Simulation summary

1. ordered HgS0.5Te0.5 in R3m, Sb at the Te position, 1 of 7 replaced: PBE substitution energy 0.8 eV
2. HfO2, film, in (100) orientation,, ~12 Å thick, outermost O replaced by Se: LDA calculated smallest direct gap 0.318 eV
3. h-BN-type MgO, (11-20)-oriented surface, t_film = 7.0 Å: LAK (remark: doubtful: it includes the strain energy of another functional's geometry) specific surface energy 1.4 J/m^2; vs measured: MgO (Fm-3m): surface energy 1.2 J/m² (experimental)
4. BiSbS2I2 in Pmn2_1, atomically thin sheet, 1 ML: PBE+D4 electron effective mass m* 0.27 m_e
5. Sr2ZrTiO6 in Fm-3m: PBE average high-frequency dielectric constant 5.306, long-wavelength refractive index n∞ averaged over polarisation directions 2.304, birefringence (ne − no) 0.000
6. TaWCN in Pmm2, neutral N vacancy, 32-atom cell, from the pure elements: PET-OMAD-S (machine-learned potential) formation energy E_f 3.8 eV
7. Zr2PbSi in Pmn2_1, (100)-oriented surface, t_film = 6.0 Å: PBE work function Φ 3.9 eV
8. IrAl, film, in (110) orientation,, ~11 Å thick, outermost Al replaced by W: PBEsol average DOS within approximately ±0.2 eV of the Fermi level 0.656 states/eV per atom
9. SnSiGeO6 in P1, neutral missing O atom (site 1 of 6), 27-atom supercell: r2SCAN (remark: doubtful: the result may have an error that comes from the set-up or the analysis) mean outward NN displacement Δr around the defect -0.051 Å
10. BaMg2N2 in P2/m: PBE minimum atomic pair distance r_min 2.009 Å
11. coesite (SiO2) in C2/c, neutral Li interstitial, 24-atom cell: PBE largest displacement of a host atom 0.155 Å
12. NiAs-type CrSb, (11-20)-oriented surface, t_film = 6.0 Å: PBE magnetization M 1.5 μ_B/atom
13. Mn2Fe3, film, in (100) orientation,, thickness ≈ 10 Å, indexed as {211} in the underlying cubic cell: LDA work function Φ 4.7 eV
14. MnAl2O4 spinel in Fd-3m, neutral O vacancy, 28-atom cell, from the pure elements: r2SCAN (remark: doubtful) formation energy E_f 6.6 eV
15. filled skutterudite LaFe4P12, Mn at the Fe position, doped with 12.5% manganese: PBEsol average DOS within approximately ±0.4 eV of the Fermi level 0.323 states/eV per atom, spin polarisation near the Fermi level -36.42 %, net μ_spin per cell 2.476 μB, max. atomic spin moment ms 2.092 μB
16. LiAlBr4 in Cmmm, (100) surface, 12.6 Å film: PBEsol electron affinity χ 5.6 eV
17. Sn2CGe in R3m, (11-20)-oriented surface, t_film = 5.9 Å: LDA electron affinity χ 4.3 eV
18. NiCu2 in C2/m: PBEsol calculated Eg 0.0 eV
19. RuCuAl4 in I422, (100)-oriented surface, t_film = 11.9 Å: PBEsol work function Φ 4.2 eV
20. WSSe in R3m, atomically thin sheet, 2-layer: LAK (remark: doubtful) IP 4.4 eV
21. Li2CdGeO4 in C2221: MACE-MPA-0+D3(BJ) (machine-learned potential) formation energy per atom -1.9 eV/atom
22. ZrFePdSi2 in I-4m2, (100)-oriented surface, t_film = 7.7 Å: PBE+rVV10L (remark: doubtful) work function Φ 4.4 eV
23. SnSi2Ge3 in I-4m2, (100) surface, 8.2 Å film, hydrogen-capped: PBEsol IP 4.4 eV
24. Au3Ag3Sn2 in Amm2: PBEsol (remark: doubtful) average DOS within approximately ±0.4 eV of the Fermi level 0.310 states/eV per atom
25. Ru3Ga4 in C2/m, (100) biaxial strain, ε∥ = -0.5%: r2SCAN average DOS within approximately ±0.4 eV of the Fermi level 0.670 states/eV per atom
26. CoPtNi2Si4 in P2_1/m, (100)-oriented surface, t_film = 7.7 Å: PBEsol average DOS within approximately ±0.2 eV of the Fermi level 0.448 states/eV per atom
27. CaAg in Cmcm, Cu at the Ag position, 1 of 12 replaced: PBE average DOS within approximately ±0.4 eV of the Fermi level 0.555 states/eV per atom
28. NbWS3Se, Cl at the Se position in a sheet, doped with 16.7% chlorine: PBEsol thickness between the outermost atoms 3.281 Å, mean distance between the dopant and its 3 nearest neighbours 2.485 Å, relative variation of the area per atom -0.407 %
29. WMoN2 in P3m1: PBEsol average volume per atom 12 Å³/atom
30. CsC8 in P6/mmm, (10-10)-oriented surface, t_film = 17.2 Å: PBEsol average nearest-neighbor distance 1.617 Å, separation of the film's two opposite outermost atomic planes 17.93 Å, minimum atomic pair distance r_min 1.426 Å
31. Mn6SnBi in P-6m2, neutral Mn vacancy (10-fold site), 24-atom cell: r2SCAN average DOS within approximately ±0.4 eV of the Fermi level 0.850 states/eV per atom, spin polarisation near the Fermi level -21.33 %, net μ_spin per cell 54.69 μB, max. atomic spin moment ms 3.506 μB
32. Al3BNP3 in Amm2: PBEsol average volume per atom 15 Å³/atom